DFT results

NH3 adsorbed on Ir(211) precovered with 1.6 (MeCp) per nm², 1.82 nm² cell / RPBE//rev-vdW-DF2 (remark: the same calculation in rev-vdW-DF2 missed its lab check on clean surfaces; the clean surface's cell may differ in width) / change in adsorption energy from the clean surface (positive if weaker): 0.35 eV
CH2CCH2 adsorbed on Ni-terminated δ-Ni2Si(100) (axes b < a < c) precovered with 8.6 SiCl per nm², 1.05 nm² cell / rev-vdW-DF2 (remark: this method missed its lab check on clean surfaces; the layer has a lower arrangement that the search missed; it binds differently on the clean surface) / change in adsorption energy from the clean surface (positive if weaker): 1.52 eV
NH2 on Ru(10-15) precovered with C10H14 (p-cymene) at 0.6 per nm², 1.69 nm² cell, cymene: p-cymene / rev-vdW-DF2 (remark: this method missed its lab check on clean surfaces; the search may have missed a lower arrangement of the layer; the clean surface's cell may differ in width) / change in adsorption energy from the clean surface (positive if weaker): 0.04 eV
Al(CH3CH(CH2)CH3)3 adsorbed on Al-terminated RuAl(100) precovered with 1.2 dmbd per nm², 1.61 nm² cell, dmbd: 2,3-dimethylbutadiene / r²SCAN+rVV10//rev-vdW-DF2 (remark: the same calculation in rev-vdW-DF2 missed its lab check on clean surfaces; it binds differently on the clean surface) / change in adsorption energy from the clean surface (positive if weaker): 0.67 eV
O3 on Rh(211) with 1.7 hfac nm⁻² preadsorbed, 1.78 nm² cell, hfac: hexafluoroacetylacetonate / r²SCAN+rVV10//rev-vdW-DF2 (remark: the same calculation in rev-vdW-DF2 missed its lab check on clean surfaces; it may split as it lands; an adsorbed state may be short-lived; the layer has a lower arrangement that the search missed; the search may have missed a lower arrangement of the layer; the slab's lower magnetic state isn't used; the clean surface's cell may differ in width) / change in adsorption energy from the clean surface (positive if weaker): 0.09 eV
WO2Cl2 on Si-terminated tetragonal WSi2(112) in the presence of preadsorbed iodine (5.6 × 10¹⁴ atoms/cm²), cell cross-section 1.24 nm^2 / RPBE//rev-vdW-DF2 (remark: the same calculation in rev-vdW-DF2 missed its lab check on clean surfaces; the surface itself rearranges; the layer rearranges into a lower form than its reference; an adsorbed state may be short-lived; it may split as it lands; may include a further rebuilding of the surface) / change in adsorption energy from the clean surface (positive if weaker): 2.91 eV
SiHCl3 adsorbed at 2.4 (CH3)3CN nm⁻² precoverage on the Si-terminated tetragonal MoSi2(112) surface, cell cross-section 1.65 nm^2 / RPBE//rev-vdW-DF2 (remark: the same calculation in rev-vdW-DF2 missed its lab check on clean surfaces; the clean surface's cell may differ in width) / change in adsorption energy from the clean surface (positive if weaker): -0.03 eV
HCOO/Mo(321) with 1.2 preadsorbed C6H5C2H5 per nm², 1.67 nm² cell, PhEt: ethylbenzene / r²SCAN+rVV10//rev-vdW-DF2 (remark: the same calculation in rev-vdW-DF2 missed its lab check on clean surfaces; the clean surface's cell may differ in width) / change in adsorption energy from the clean surface (positive if weaker): 0.02 eV
SiH2Cl2 adsorbate on Si-terminated TaSi2(10-12) bearing 9.2 Cl atoms nm⁻², cell cross-section 1.53 nm^2 / r²SCAN+rVV10//rev-vdW-DF2 (remark: the same calculation in rev-vdW-DF2 missed its lab check on clean surfaces; the surface itself rearranges; the layer rearranges into a lower form than its reference; it may split as it lands; an adsorbed state may be short-lived; may include a further rebuilding of the surface; the layer is metastable; it binds differently on the clean surface) / change in adsorption energy from the clean surface (positive if weaker): 0.59 eV
CO adsorbed on Si-terminated NiSi2(111) precovered with 15.6 Si per nm², 1.15 nm² cell / r²SCAN+rVV10//rev-vdW-DF2 (remark: the same calculation in rev-vdW-DF2 missed its lab check on clean surfaces; it binds differently on the clean surface) / change in adsorption energy from the clean surface (positive if weaker): 0.19 eV
Ni(CH2CHCH) adsorbed on the Al(CH3)-precovered (6.4 nm⁻²), Al/Ni-terminated NiAl(110) surface, cell cross-section 0.94 nm^2 / optB88-vdW//rev-vdW-DF2 (remark: the same calculation in rev-vdW-DF2 missed its lab check on clean surfaces; the layer rearranges into a higher form than its reference, and a lower one may exist; an adsorbed state may be short-lived; it binds differently on the clean surface) / change in adsorption energy from the clean surface (positive if weaker): 0.31 eV
Al(CH3CH(CH2)CH3)3 adsorbed on Al-terminated θ-CuAl2(001) precovered with 2.7 (Cp) per nm², cell cross-section 1.83 nm^2 / rev-vdW-DF2 (remark: this method missed its lab check on clean surfaces; an adsorbed state may be short-lived; it binds differently on the clean surface) / change in adsorption energy from the clean surface (positive if weaker): 0.10 eV
SiH2I2 adsorbed on Co/Si-terminated CoSi(100) precovered with 8.5 Cl per nm², 1.17 nm² cell / optB88-vdW//rev-vdW-DF2 (remark: the same calculation in rev-vdW-DF2 missed its lab check on clean surfaces; the surface itself rearranges; it may split as it lands; an adsorbate has partly split; an adsorbed state may be short-lived; it binds differently on the clean surface) / change in adsorption energy from the clean surface (positive if weaker): 1.83 eV
Co(acac)2 adsorbed on Si-terminated CoSi2(111) precovered with 4.7 I per nm², 1.49 nm² cell, acac: acetylacetonate / rev-vdW-DF2 (remark: this method missed its lab check on clean surfaces; it binds differently on the clean surface) / change in adsorption energy from the clean surface (positive if weaker): 1.11 eV
SiH3 adsorbed on Ni/Si-terminated NiSi(111) precovered with 1.3 iPr-amd per nm², 1.54 nm² cell, iPr-amd: N,N'-diisopropylacetamidinate / optB88-vdW//rev-vdW-DF2 (remark: the same calculation in rev-vdW-DF2 missed its lab check on clean surfaces; the clean surface's cell may differ in width) / change in adsorption energy from the clean surface (positive if weaker): 0.09 eV
Si3H8 adsorbed on the Si-terminated Mo3Si(110) surface precovered with 8.9 Si atoms/nm², cell cross-section 1.35 nm^2 / optB88-vdW//rev-vdW-DF2 (remark: the same calculation in rev-vdW-DF2 missed its lab check on clean surfaces; it may split as it lands; it binds differently on the clean surface) / change in adsorption energy from the clean surface (positive if weaker): 1.24 eV
SiH4 adsorbate on Si-terminated NbSi2(10-12) bearing 16.3 F atoms nm⁻², cell cross-section 1.53 nm^2 / rev-vdW-DF2 (remark: this method missed its lab check on clean surfaces; the surface itself rearranges; it may split as it lands; an adsorbed state may be short-lived; the layer has a lower arrangement that the search missed; may include a further rebuilding of the surface; it binds differently on the clean surface) / change in adsorption energy from the clean surface (positive if weaker): 0.64 eV
AlH(CH3)2 on Al/Sc-terminated Al3Sc(111) with 8.6 preadsorbed Cl atoms/nm², cell cross-section 1.16 nm^2 / rev-vdW-DF2 (remark: this method missed its lab check on clean surfaces; an adsorbed state may be short-lived; it binds differently on the clean surface) / change in adsorption energy from the clean surface (positive if weaker): 0.34 eV
SiH3 adsorbed on Si-terminated MnP-structured RhSi(011) (b < a < c) precovered with 12.6 Si nm⁻², cell cross-section 1.58 nm^2 / optB88-vdW//rev-vdW-DF2 (remark: the same calculation in rev-vdW-DF2 missed its lab check on clean surfaces; an adsorbed state may be short-lived; the search may have missed a lower arrangement of the layer) / change in adsorption energy from the clean surface (positive if weaker): 0.35 eV
Ti(N(CH3)2)4 adsorbed on Si-terminated C54-TiSi2(111) precovered with 3.9 N(CH3)2 per nm², cell cross-section 1.82 nm^2 / rev-vdW-DF2 (remark: this method missed its lab check on clean surfaces; the search may have missed a lower arrangement of the layer; it binds differently on the clean surface) / change in adsorption energy from the clean surface (positive if weaker): 1.26 eV
PtCl2(CO)2 adsorbed on silicon-terminated PtSi(011) (lattice axes b < a < c) with a precoverage of 5.7 Cl per nm², cell cross-section 1.58 nm^2 / optB88-vdW//rev-vdW-DF2 (remark: the same calculation in rev-vdW-DF2 missed its lab check on clean surfaces; a pose with a barely broken bond is lower; an adsorbed state may be short-lived; it may split as it lands; the clean surface was searched harder than the layer; it binds differently on the clean surface) / change in adsorption energy from the clean surface (positive if weaker): 1.23 eV